Simulation summary

Formula	System	Functional	Remark	Result
gaseous PH(SiH3)	name: hydrido(silyl)phosphorus	PBE0-D3(BJ)//ωB97X-D3(BJ)	not checked against measurements	vertical IP 9.49 eV; adiabatic ionisation energy to the rearranged cation 7.74 eV; vertical electron affinity (VEA) 1.59 eV; adiabatic electron affinity 1.77 eV; E(neutral) − E(anion) at the anion's equilibrium geometry 1.89 eV
low quartz (silica)	P(Si)–P(Si) center, charge +1, spin 1/2, about C1 symmetry, nucleus: O with 2 P at 1.50 to 1.93 Å, 1.93 Å from the atom with the most spin	r²SCAN on HSE06 geometries	this charge is never the stable one; in a test radical the isotropic part was over 25% off the all-electron value	isotropic part of the ¹⁷O hyperfine tensor -214 MHz; axial component of the ¹⁷O hyperfine tensor, (A∥ − A_iso)/2 -24.8 MHz